compound	case	method	remark	E − E_Pca2_1 [meV per formula unit]
monoclinic (P21/c) Hf0.5Zr0.5O2 with Ga on 3.12% of the cation sites and P on 3.12% of the cation sites	stress-free, one quasi-random Hf15Zr15GaPO64 cell	DFT (r2SCAN)	not checked against measurements	-59.2
antipolar orthorhombic (Pbca) Hf0.5Zr0.5O2 with N on 1.56% of the anion sites and F on 1.56% of the anion sites	stress-free, one quasi-random Hf16Zr16O62NF cell	r2SCAN+rVV10	not checked against measurements	-16.3
monoclinic P21/c ZrO2 co-doped with Sc (3.12%) and V (3.12%) on the cation sublattice	stress-free, one quasi-random Zr30ScVO64 cell	DFT (LDA)	not checked against measurements	-38.0
ZrO2 in its antipolar Pbca polymorph with 6.25% of the cation sites occupied by Al, 1.56% O vacancies for compensation and a layered dopant arrangement filling adjacent cation planes in turn normal to the polar phase's c direction	stress-free, Zr30Al2O63 cell	HSE06 on r2SCAN+rVV10 geometries	not checked against measurements	11.6
non-polar orthorhombic (Pbcn) Hf0.5Zr0.5O2 with S on 6.25% of the anion sites	stress-free, one quasi-random Hf16Zr16O60S4 cell	DFT (r2SCAN)	not checked against measurements	-4.7
monoclinic (P21/c) HfO2 with Mg on 3.12% of the cation sites and Mo on 3.12% of the cation sites	stress-free, one quasi-random Hf30MgMoO64 cell	DFT (LDA)	not checked against measurements	-47.7
P21/c monoclinic Hf0.5Zr0.5O2 in which Se occupies 3.12% of the anion sites	stress-free, one quasi-random Hf16Zr16O62Se2 cell	DFT (r2SCAN)	not checked against measurements	-65.8
antipolar orthorhombic (Pbca) Hf0.5Zr0.5O2 with S on 1.56% of the anion sites	stress-free, one quasi-random Hf16Zr16O63S cell	DFT (r2SCAN)	not checked against measurements	-15.1
monoclinic P21/c HfO2 co-doped with Ca (6.25%) and W (6.25%) on the cation sublattice	stress-free, one quasi-random Hf28Ca2W2O64 cell	r2SCAN+rVV10	not checked against measurements	-32.3
tetragonal (P42/nmc) HfO2 co-doped with 3.12 at.% Al and 3.12 at.% P (cation basis)	stress-free, one quasi-random Hf30AlPO64 cell	HSE06 on r2SCAN+rVV10 geometries	the same calculation in r2SCAN+rVV10 missed its lab check; a more distorted form of the stress-free polar phase is lower; the tetragonal cell is distorted, and is tetragonal only on average	-21.7
tetragonal (P42/nmc) ZrO2 with Zn on 6.25% of the cation sites and Mo on 6.25% of the cation sites	stress-free, one quasi-random Zr28Zn2Mo2O64 cell	DFT (r2SCAN)	the same calculation in r2SCAN+rVV10 missed its lab check; the tetragonal cell is distorted, and is tetragonal only on average	-5.8
non-polar orthorhombic (Pbcn) HfO2 with Se on 1.56% of the anion sites	stress-free, Hf32O63Se cell	DFT (LDA)	not checked against measurements	97.6
tetragonal (P42/nmc) HfO2 co-doped with 6.25 at.% Y and 3.12 at.% W (cation basis)	stress-free, one quasi-random Hf29Y2WO64 cell	DFT (LDA)	the same calculation in r2SCAN+rVV10 missed its lab check; the tetragonal cell has distorted in this method	31.1
HfO2 in the antipolar Pbca structure, dual-substituted on the cation sublattice with 3.12% La and 3.12% P	stress-free, one quasi-random Hf30LaPO64 cell	DFT (PBEsol)	not checked against measurements	4.4
Al,Mo:HfO2, orthorhombic Pbcn, 12.5% Al + 6.25% Mo on cation sites	stress-free, one quasi-random Hf26Al4Mo2O64 cell	r2SCAN+rVV10	not checked against measurements	-18.3
tetragonal (P42/nmc) Hf0.5Zr0.5O2:Pr with Pr at a cation-site fraction of 18.8% and compensating V_O at an O-site fraction of 4.69%	stress-free, one quasi-random Hf13Zr13Pr6O61 cell	r2SCAN+rVV10	this method missed its lab check; the polar phase is strongly distorted; the tetragonal cell is distorted, and is tetragonal only on average; nearer to cubic than to tetragonal	-54.6